Simulation summary

Within DFT-r2SCAN, Zr4AlGeC2 [P-6m2] is found to have a permittivity at 633 nm (ε1) of 1.9 and a permittivity at 633 nm (ε2) of 15.
La₆PtSe₂S₃ [C2/m] was studied in r²SCAN+rVV10, where its permittivity at 633 nm (ε1) equals -1.7 and its permittivity at 633 nm (ε2) equals 3.3.
CaIr₄Ge₆ [I-42m] was studied in DFT-r2SCAN, where its permittivity at 633 nm (ε1) equals 17 and its permittivity at 633 nm (ε2) equals 8.9.
Within DFT-r2SCAN, MgZrPt [Pnma] is found to have a permittivity at 633 nm (ε1) of -5.0 and a permittivity at 633 nm (ε2) of 20.
Within DFT-r2SCAN, La₄Ag₃Au [Pmm2] is found to have a permittivity at 633 nm (ε1) of -9.1 and a permittivity at 633 nm (ε2) of 10.
Within DFT-r2SCAN, MgAg3ZnGa [P21/m] is found to have a permittivity at 633 nm (ε1) of -24 and a permittivity at 633 nm (ε2) of 16.
Within DFT-r2SCAN, Y₂Pt₄In₃Si [P-4m2] is found to have a permittivity at 633 nm (ε1) of -5.3 and a permittivity at 633 nm (ε2) of 15.
TbCo₉Si₄ [I4/mcm] was studied in DFT-r2SCAN, where its permittivity at 633 nm (ε1) equals -3.6 and its permittivity at 633 nm (ε2) equals 19.
SrCa₂MgNi [P4/mmm] was studied in DFT-r2SCAN, where its permittivity at 633 nm (ε1) equals -6.4 and its permittivity at 633 nm (ε2) equals 11.
Within DFT-r2SCAN, La₂Ga₃Ge₄ [Cmce] is found to have a permittivity at 633 nm (ε1) of -3.9 and a permittivity at 633 nm (ε2) of 34.
Within DFT-r2SCAN, DyGa3 [R-3m] is found to have a permittivity at 633 nm (ε1) of -13 and a permittivity at 633 nm (ε2) of 35.
Within r²SCAN+rVV10, YbLu2Po4 [P2/m] is found to have a permittivity at 633 nm (ε1) of 12 and a permittivity at 633 nm (ε2) of 1.1.
Within DFT-r2SCAN, Nb₂Co₃Ni₃ [Pmmm] is found to have a permittivity at 633 nm (ε1) of 5.8 and a permittivity at 633 nm (ε2) of 51.
Pt₂Cu₅B [Pbam] was studied in DFT-r2SCAN, where its permittivity at 633 nm (ε1) equals -6.1 and its permittivity at 633 nm (ε2) equals 18.
Within DFT-r2SCAN, La₅PtIn₂ [Pbam] is found to have a permittivity at 633 nm (ε1) of -4.4 and a permittivity at 633 nm (ε2) of 18.
Within r²SCAN+rVV10, LaYC [Pmmn] is found to have a permittivity at 633 nm (ε1) of 6.5 and a permittivity at 633 nm (ε2) of 12.
Within DFT-r2SCAN, ScMgZnAl [Pmmm] is found to have a permittivity at 633 nm (ε1) of -1.1 and a permittivity at 633 nm (ε2) of 20.
YMg2CuAu4 [R-3m] was studied in DFT-r2SCAN, where its permittivity at 633 nm (ε1) equals -15 and its permittivity at 633 nm (ε2) equals 13.
Sc₃MgPd₂ [P4/mmm] was studied in DFT-r2SCAN, where its permittivity at 633 nm (ε1) equals -5.5 and its permittivity at 633 nm (ε2) equals 11.
Y₂Pd₅Zn₅ [Pmmm] was studied in DFT-r2SCAN, where its permittivity at 633 nm (ε1) equals -8.5 and its permittivity at 633 nm (ε2) equals 10.
Within DFT-r2SCAN, Pd₇ZnAs₂ [I4/mmm] is found to have a permittivity at 633 nm (ε1) of -6.6 and a permittivity at 633 nm (ε2) of 17.
Within DFT-r2SCAN, TiNi₆Sn [P4/mmm] is found to have a permittivity at 633 nm (ε1) of -9.0 and a permittivity at 633 nm (ε2) of 28.
Within DFT-r2SCAN, Sr₂Ga₃Al₄Sn [P-4m2] is found to have a permittivity at 633 nm (ε1) of 5.7 and a permittivity at 633 nm (ε2) of 29.
LaHfRh [P4/nmm] was studied in DFT-r2SCAN, where its permittivity at 633 nm (ε1) equals 0.99 and its permittivity at 633 nm (ε2) equals 18.
NiGe₂P₃ [Imm2] was studied in DFT-r2SCAN, where its permittivity at 633 nm (ε1) equals 13 and its permittivity at 633 nm (ε2) equals 11.
Within DFT-r2SCAN, LaYCu₄ [Immm] is found to have a permittivity at 633 nm (ε1) of -13 and a permittivity at 633 nm (ε2) of 8.0.
Within DFT-r2SCAN, K₃ScZr₂S₆ [C2/m] is found to have a permittivity at 633 nm (ε1) of 4.3 and a permittivity at 633 nm (ε2) of 0.53.
RhZn₁₃ [C2/m] was studied in DFT-r2SCAN, where its permittivity at 633 nm (ε1) equals -5.3 and its permittivity at 633 nm (ε2) equals 39.
Within DFT-r2SCAN, NiIrCu₂ [C2/m] is found to have a permittivity at 633 nm (ε1) of -11 and a permittivity at 633 nm (ε2) of 23.
Pt₅Cu₄Al [P4/mmm] was studied in DFT-r2SCAN, where its permittivity at 633 nm (ε1) equals -9.7 and its permittivity at 633 nm (ε2) equals 22.
Y₃ThRu₄ [R-3m] was studied in DFT-r2SCAN, where its permittivity at 633 nm (ε1) equals -0.77 and its permittivity at 633 nm (ε2) equals 16.
Within DFT-r2SCAN, Au4ZnIn [Imma] is found to have a permittivity at 633 nm (ε1) of -21 and a permittivity at 633 nm (ε2) of 9.6.